Computed values

With DFT (r2SCAN), we obtain for the (111) surface of cubic SrF2 [Fm-3m] an ionisation energy of 8.11 eV. In experiments on SrF2 (Fm-3m), the ionisation energy is 10.96 eV (printed as work function, counted from valence band top).
Calculations on the (101) surface of PrAsTe [Pnma] with DFT (r2SCAN) (remark: 4f levels left out) yield an ionisation energy of 4.20 eV.
Calculations on the (102) surface of MgCdZn2Te4 [I-42m] with r2SCAN+rVV10 yield an ionisation energy of 5.61 eV.
Calculations on the (10-10) facet of TiVI6 [P-31m, trigonal] with DFT (r2SCAN) yield an ionisation energy of 5.67 eV.
Calculations on the (111) facet of Ba3SeO6 [C2/m, monoclinic] with DFT (r2SCAN) yield an ionisation energy of 5.27 eV.
With r2SCAN+rVV10, we obtain for the (102) facet of ordered Mg0.75Hg0.25S [I-42m, tetragonal] an ionisation energy of 6.45 eV.
Calculations on the (201) facet of Y8Sc7SbO24 [P-1, triclinic] with DFT (r2SCAN) yield an ionisation energy of 4.47 eV.
Calculations on the (100) facet of tetragonal Sr2NiMoO6 with r2SCAN+U+rVV10 yield an ionisation energy of 5.86 eV.
Calculations on the (001) surface of ScAsTe3 [P21/m] with r2SCAN+rVV10 yield an ionisation energy of 5.20 eV.
Calculations on the (101) facet of Cu3SiO4 [I-42m, tetragonal] with r2SCAN+U+rVV10 yield an ionisation energy of 5.72 eV.
Calculations on the (010) surface of CsGaS2-mC16 [C2/c] with DFT (r2SCAN) yield an ionisation energy of 4.92 eV.
Calculations on the (100) facet of CsNbN2 [I-42d, tetragonal] with r2SCAN+rVV10 yield an ionisation energy of 3.02 eV.
Calculations on the (110) facet of half-Heusler LiMgAs with r2SCAN+rVV10 yield an ionisation energy of 4.76 eV.
With r2SCAN+U, we obtain for the (20-1) facet of Fe11O12 [P-1, triclinic] an ionisation energy of 4.07 eV.
With r2SCAN+rVV10, we obtain for the (011) facet of Sc2TeS2 [Immm, orthorhombic] an ionisation energy of 5.76 eV.
Calculations on the (110) facet of Sm3GaO6 [Cmc21, orthorhombic] with DFT (r2SCAN) (remark: 4f levels left out) yield an ionisation energy of 5.33 eV.
Calculations on the (130) facet of CsHgSbSe3 [Cmc21, orthorhombic] with r2SCAN+rVV10 yield an ionisation energy of 4.50 eV.
With DFT (r2SCAN), we obtain for the (011) surface of NaTa3O8 [Ibam] an ionisation energy of 7.09 eV.
Calculations on the (210) facet of Ca2BN2F [Pnma, orthorhombic] with DFT (r2SCAN) yield an ionisation energy of 4.34 eV.
Calculations on the (110) facet of Ag2ZnGeS4 [Pmn21, orthorhombic] with r2SCAN+rVV10 yield an ionisation energy of 5.73 eV.
Calculations on the (001) facet of CuIn2PSe2 [I-4m2, tetragonal] with r2SCAN+rVV10 yield an ionisation energy of 5.06 eV.
With DFT (r2SCAN), we obtain for the (01-12) facet of Ba2MnRuO6 [R-3m, rhombohedral] an ionisation energy of 2.95 eV.
Calculations on the (21-31) facet of Cd2SiO4 [R-3, rhombohedral] with DFT (r2SCAN) yield an ionisation energy of 5.97 eV.
With DFT (r2SCAN), we obtain for the (110) facet of CaBeO2 [I-42d, tetragonal] an ionisation energy of 4.70 eV.